Simulation summary

NbMoSi4 [Cmme]
functional: DFT (PBEsol)
formation energy: -0.57 eV per atom

Co2AuCu3Sn6 [P312]
functional: MACE-MPA-0 (machine-learned potential)
formation energy: -0.04 eV per atom

Ga3NP2 [P3m1]
functional: PET-MAD-S 1.6 (machine-learned potential)
formation energy: -0.34 eV per atom

Li2PdS2 [Immm]
functional: r2SCAN meta-GGA
formation energy: -1.02 eV per atom

Cs4NiO3 [P-1]
functional: PBE+U
formation energy: -1.23 eV per atom

KMgBi [P4/nmm]
functional: DFT-LDA
formation energy: -0.57 eV per atom

ScNiZn [Cmcm]
functional: r²SCAN+rVV10
formation energy: -0.49 eV per atom

Nb8Ni2SiSb [P422]
functional: DFT (PBE)
remark: doubtful: it includes the strain energy of another functional's geometry
formation energy: -0.15 eV per atom

ordered Sn0.5Ge0.5Se [Cm]
functional: revPBE
formation energy: -0.34 eV per atom

Ba2LaSbO6 [C2/m]
functional: DFT (PBEsol)
formation energy: -2.72 eV per atom

Ta2Nb3VN6 [P3m1], ordered, space group P3m1, 5% unlike pairs
functional: r2SCAN meta-GGA
formation energy: -1.34 eV per atom

anatase-type ZrO2 [I41/amd]
functional: DFT (PBE)
remark: doubtful: it includes the strain energy of another functional's geometry
formation energy: -3.45 eV per atom
expt.: ZrO2 (phase not stated): formation enthalpy = -1080 kJ/mol (298 K)

alpha-cristobalite AlPO4
functional: SevenNet-0 (machine-learned potential)
formation energy: -2.70 eV per atom
expt.: AlPO4 (hexagonal, P3121): formation enthalpy = -2.995 eV/atom (298.15 K)

LuYTa2O8 [C2]
functional: r2SCAN meta-GGA
formation energy: -3.54 eV per atom

Al3PAs2 [I-4m2]
functional: r²SCAN+D3(BJ)
remark: doubtful: it includes the strain energy of another functional's geometry
formation energy: -0.64 eV per atom

HfGeN2 [C2/m]
functional: MS2
remark: doubtful: it includes the strain energy of another functional's geometry
formation energy: -0.82 eV per atom